Simulation summary

At the r2SCAN level, interstitial O next to interstitial O in cubic Y2O3 in Ia-3 (charge -2, C1 symmetry, local vibrational mode: the 4th highest of 4, mostly of atoms other than the defect's O and O) (remark: its lab check passed, but had no case like this; may lie within the host's longitudinal optical band) shows a vibrational frequency in the harmonic approximation of 628 cm^-1 and a harmonic mode frequency ω (¹⁸O/¹⁸O defect instead of ¹⁶O/¹⁶O) of 626 cm^-1.

At the r2SCAN+rVV10 level, the band of the O-H stretch of hydrogen-bonded OH bonded to Al and Si (one mode per cell) at the reacting site after the step O-SiMe3* + AlMe3 → O-AlMe2* + SiMe4 (earlier: SiMe3(NMe2) binds at O-H and loses NMe2 as HNMe2) on (101)-oriented alpha-cristobalite SiO2 with 4.9 Q3 Si-OH surface sites per nm² (1.6 nm² cell) (remark: such values missed their lab check in r2SCAN+rVV10; the product may have lower forms) shows a vibrational frequency in the harmonic approximation of 3532 cm^-1 and a harmonic frequency with H replaced by D of 2572 cm^-1.

At the HSE06-D3(BJ) level, the band of the bend of CH bonded to two C and Ru (mixed with the C-C stretch of CH bonded to two C and Ru; the highest in wavenumber of 4 such; 2 modes per cell) at the reacting site after the step N-H* + RuCp2 → N-Ru(C5H5)* + CpH on β-Si3N4(0001) with 6.0 NH2/nm² and 6.0 NH/nm² (1.5 nm² cell) (remark: such values missed their lab check in r2SCAN+rVV10; the product may have lower forms) shows an intensity-weighted band center in the harmonic approximation of 1447 cm^-1.

According to rev-vdW-DF2, the band of the antisymmetric C-H stretch of CH3 bonded to C (6 modes per cell) at the reacting site before the step O-H* + O-SiH2(NHtBu)* → (O)2SiH2* + tBuNH2 (earlier: SiH2(NHtBu)2 binds at O-H and loses NHtBu as tBuNH2) on amorphous InGaZnO4 with 6.9 OH per nm² (1.2 nm² cell) (remark: such values missed their lab check in r2SCAN+rVV10; one small patch, and a learned potential made the glass) has an intensity-weighted band center in the harmonic approximation of 3000 cm^-1.

At the r2SCAN+rVV10 level, the band of the symmetric Mo-O stretch of O bonded to Hf and Mo (one mode per cell) at the reacting site before the step O-H* + O-MoO2Cl* → (O)2MoO2* + HCl (earlier: MoO2Cl2 binds at O-H and loses Cl as HCl) on hydroxylated m-HfO2(-111) with 2.3 terminal and 2.3 bridging OH groups per nm² (1.3 nm² cell) (remark: such values missed their lab check in r2SCAN+rVV10; other bonds also changed, which the equation doesn't show) shows a vibrational frequency in the harmonic approximation of 877 cm^-1 and a harmonic frequency with H replaced by D of 877 cm^-1.

At the RPBE at r2SCAN's lattice level, the silicon–silicon complex (Si_Hf–Si_Hf) in hafnon (HfO4Si) (charge +2, C1 symmetry, local vibrational mode: the 2nd highest of 4 found about its light atoms, in a phonon gap) (remark: its lab check passed, but had no case like this; further local modes may be missing) shows a vibrational frequency in the harmonic approximation of 723 cm^-1.

According to r2SCAN+rVV10, a gain peak (mostly the Ge-H stretch of GeH bonded to Ge and two Si) in the infrared difference spectrum (after less before, reacting groups only, field normal to the surface, 20 cm-1 line width) of the step GeH4(g) → GeH3* + H* (at two bonded surface atoms (bare Ge and bare Ge)) on otherwise H-covered Si(110) (1.3 nm² cell) (remark: the product may have lower forms) has a vibrational frequency in the harmonic approximation of 2056 cm^-1.

At the r2SCAN+rVV10 level, the band of the rock of CH3 bonded to Si (mixed with the antisymmetric Si-C stretch of CH3 bonded to Si; the 3rd highest in wavenumber of 3 such; 3 modes per cell) at the reacting site after the step SiMe3(NMe2) → SiMe3* + NMe2* on W(110), with half a layer of O in threefold hollows (2×1) (1.1 nm² cell) (remark: such values missed their lab check in r2SCAN+rVV10; the product may have lower forms) shows an intensity-weighted band center in the harmonic approximation of 675 cm^-1 and a harmonic frequency with H replaced by D of 531 cm^-1.

At the PBEsol level, the band of the Mo-Cl stretch of Cl bonded to Mo (one mode per cell) at the reacting site after the step MoO2Cl2 → MoO2Cl* + Cl* on clean (111) surface of nickel (0.8 nm² cell) (remark: such values missed their lab check in r2SCAN+rVV10; the product may have lower forms) shows a vibrational frequency in the harmonic approximation of 415 cm^-1.

According to PBEsol at r2SCAN's lattice, the chlorine–silicon complex (Cl_O–Si_Zr) in baddeleyite (O2Zr) (charge -1, at a 3-fold site of O, C1 symmetry, local vibrational mode: the only one, mainly a stretch of O-Si) (remark: its lab check passed, but had no case like this; may lie within the host's longitudinal optical band) has a vibrational frequency in the harmonic approximation of 791 cm^-1.

At the rev-vdW-DF2 level, the band of the symmetric C-H stretch of CH3 bonded to Ir (one mode per cell) at the reacting site after the step SiMe3* → SiMe2* + Me* (earlier: SiMe3(NMe2) dissociates at its bond to NMe2) on bare Ir(111) (1.0 nm² cell) (remark: such values missed their lab check in r2SCAN+rVV10; the product may have lower forms) shows a vibrational frequency in the harmonic approximation of 2917 cm^-1.

According to rev-vdW-DF2, the band of the Si-Cl stretch of Cl bonded to Si (mixed with the symmetric Mo-Si stretch of Si bonded to Cl and three Mo; one mode per cell) at the reacting site before the step SiH2Cl* → SiH2* + Cl* (earlier: SiH2Cl2 dissociates at its bond to Cl) on clean (110) surface of molybdenum (1.1 nm² cell) (remark: such values missed their lab check in r2SCAN+rVV10) has a vibrational frequency in the harmonic approximation of 562 cm^-1.

According to r2SCAN, the carbon–silicon complex (C_As–Si_B) in cubic AsB (charge 0, C3v symmetry, local vibrational mode: the 8th highest of 9, 2-fold degenerate, in a phonon gap) (remark: its lab check passed, but had no case like this) has a vibrational frequency in the harmonic approximation of 417 cm^-1, a harmonic frequency with ¹³C substituted for ¹²C at the defect C atom of 413 cm^-1 and a harmonic frequency with the defect's ²⁸Si replaced by ³⁰Si of 413 cm^-1.

According to RPBE at r2SCAN's lattice, the cadmium–sulfur complex (Cd_Ga–S_N) in wurtzite GaN in P63mc (charge 0, Cs symmetry, local vibrational mode: the 3rd highest of 3, mainly a stretch of Cd-S, in a phonon gap) (remark: its lab check passed, but had no case like this) has a vibrational frequency in the harmonic approximation of 371 cm^-1.

At the HSE06 at r2SCAN's lattice level, the carbon–lanthanum complex (C_O–La_Hf) in ordered Hf0.5Zr0.5O2 in Pc (polar orthorhombic phase, Hf and Zr in alternate (001) planes, charge +1, at a 4-fold site of O, C1 symmetry, local vibrational mode: the only one) (remark: its lab check passed, but had no case like this) shows a vibrational frequency in the harmonic approximation of 922 cm^-1.

At the HSE06 level, the molybdenum–hydrogen complex (Mo_W–H_i) in 2H-Se2W in P63/mmc (2H polytype, at the measured lattice, charge +1, Cs symmetry, local vibrational mode: the 3rd highest of 3 found about its light atoms) shows a vibrational frequency in the harmonic approximation of 774 cm^-1.

At the r2SCAN level, P on Si's site next to a vacancy of Si in 4H-SiC in P63mc (4H polytype, charge -3, Cs symmetry, local vibrational mode: the highest of 3 found about its light atoms, mainly a stretch of C-P) (remark: the defect has a further local mode, which wasn't calculated) shows a vibrational frequency in the harmonic approximation of 1039 cm^-1.

At the r2SCAN level, the vacancy–hydrogen complex (V_Sb–H_i) in GaSb-I (charge +2, C3v symmetry, local vibrational mode: the 2nd highest of 2, a bend or wag of H across its bond to Ga, 2-fold degenerate) shows a vibrational frequency in the harmonic approximation of 492 cm^-1, a harmonic wavenumber for a supercell of 64 lattice sites with single-k-point sampling of 485 cm^-1 and a harmonic vibrational frequency of the deuterated defect (H → D) of 352 cm^-1.

At the rev-vdW-DF2 level, the band of the antisymmetric W-F stretch of F bonded to Ru and W (the lower in wavenumber of 2 such; one mode per cell) at the reacting site before the step WF5* → WF4* + F* (earlier: WF6 dissociates at its bond to F) on clean (0001) surface of ruthenium (1.0 nm² cell) (remark: such values missed their lab check in r2SCAN+rVV10) shows a vibrational frequency in the harmonic approximation of 392 cm^-1.

According to r2SCAN, the silicon–oxygen complex (Si_Ga–O_i) in β-Ga2O3 in C2/m (charge +1, at a 4-fold site of Ga and a 3-fold site of O, Cs symmetry, local vibrational mode: the 2nd highest of 5) (remark: its lab check passed, but had no case like this) has a vibrational frequency in the harmonic approximation of 945 cm^-1, a harmonic frequency with the defect's ²⁸Si replaced by ³⁰Si of 933 cm^-1, a harmonic wavenumber after ¹⁶O → ¹⁸O isotopic substitution of the defect's oxygen of 942 cm^-1 and a harmonic LVM frequency with one ¹⁶O located 1.64 Å from the defect Si replaced by ¹⁸O of 936 cm^-1.

At the rev-vdW-DF2 level, the band of the symmetric Co-Mo stretch of Mo bonded to Cl, four Co and two O (mixed with the motion of the slab's own bonds; one mode per cell) at the reacting site after the step MoO2Cl2 → MoO2Cl* + Cl* on clean (0001) surface of cobalt (0.8 nm² cell) (remark: such values missed their lab check in r2SCAN+rVV10; the product may have lower forms; less sure, as it couples to atoms that were held) shows a vibrational frequency in the harmonic approximation of 302 cm^-1.

According to r2SCAN+rVV10, the band of the symmetric C-H stretch of CH3 bonded to Si (3 modes per cell) at the reacting site after the step SiMe3(NMe2) → SiMe3* + NMe2* on clean (111) surface of gold (1.2 nm² cell) (remark: such values missed their lab check in r2SCAN+rVV10; the real surface's full reconstruction is left out; the product may have lower forms) has an intensity-weighted band center in the harmonic approximation of 2996 cm^-1, an anharmonic frequency (Morse estimate) of 2862 cm^-1 and a harmonic frequency with H replaced by D of 2151 cm^-1.

At the r2SCAN level, interstitial C next to interstitial C in C in Fd-3m (charge -1, C1 symmetry, further mode above the host's phonon bands: the 2nd highest of 3, largest on a C with 4 C as neighbours) shows a vibrational frequency in the harmonic approximation of 1478 cm^-1.

At the r2SCAN+rVV10 level, the band of the bend of OH bonded to three La (mixed with the bend of OH bonded to two La; the 2nd highest in wavenumber of 3 such; 2 modes per cell) at the reacting site before the step O-H* + MoO2Cl2 → O-MoO2Cl* + HCl on hydroxylated (0001) surface of hexagonal La2O3 with 10.0 OH groups per square nanometer (1.2 nm² cell) (remark: such values missed their lab check in r2SCAN+rVV10; one of several forms of this termination) shows an intensity-weighted band center in the harmonic approximation of 646 cm^-1 and a harmonic frequency with H replaced by D of 481 cm^-1.

At the rev-vdW-DF2 level, the band of the bend of OH bonded to two Al (the 3rd highest in wavenumber of 4 such; one mode per cell) at the reacting site after the step O-H* + HfCl4 → O-HfCl3* + HCl on amorphous Al2O3 with 7.2 OH/nm² (1.1 nm² cell) (remark: such values missed their lab check in r2SCAN+rVV10; one small patch, and a learned potential made the glass; other bonds also changed, which the equation doesn't show; the product may have lower forms) shows a vibrational frequency in the harmonic approximation of 892 cm^-1.

According to rev-vdW-DF2, the band of the rock of CH3 bonded to Si (the highest in wavenumber of 3 such; 3 modes per cell) at the reacting site after the step SiMe3(NMe2) → SiMe3* + NMe2* on clean GaAs(110) slab (1.4 nm² cell) (remark: the product may have lower forms) has an intensity-weighted band center in the harmonic approximation of 827 cm^-1.

According to PBEsol at r2SCAN's lattice, the sulfur–hydrogen complex (S_P–H_i) in zinc-blende GaP in F-43m (charge 0, C3v symmetry, local vibrational mode: the 3rd highest of 3 found about its light atoms, 2-fold degenerate, in a phonon gap) (remark: its lab check passed, but had no case like this) has a harmonic wavenumber for a supercell of 64 lattice sites with single-k-point sampling of 292 cm^-1.

According to PBEsol, the carbon–rhenium complex (C_S–Re_Mo) in 2H-MoS2 (2H polytype, at the measured lattice, charge -1, Cs symmetry, local vibrational mode: the 2nd highest of 3) has a vibrational frequency in the harmonic approximation of 594 cm^-1.

At the PBEsol level, the band of the antisymmetric B-H stretch of BH2 bonded to two Ge (one mode per cell) at the reacting site after the step B2H6(g) → BH3* + BH3(g) (at two bonded surface atoms (bare Ge and bare Ge)) on H/Ge(110) (H-capped everywhere but the reacting site) (1.4 nm² cell) (remark: the product may have lower forms) shows a vibrational frequency in the harmonic approximation of 2584 cm^-1.

According to RPBE at r2SCAN's lattice, the nitrogen–sulfur complex (N_P–S_P) in zinc-blende InP in F-43m (charge +1, Cs symmetry, local vibrational mode: the highest of 3, mainly a stretch of In-N) has a harmonic wavenumber for a supercell of 64 lattice sites with single-k-point sampling of 454 cm^-1.

According to RPBE at r2SCAN's lattice, the hydrogen–hydrogen complex (H_i–H_i) in rhombohedral perovskite AlLaO3 (charge +2, Ci symmetry, local vibrational mode: the 2nd highest of 5, shared by the defect's H and H) has a vibrational frequency in the harmonic approximation of 3255 cm^-1.